Calculated properties

rhombohedral VRb₃Te₃Se in R3m / r²SCAN+rVV10 / conduction-band effective mass: 1.40 m_0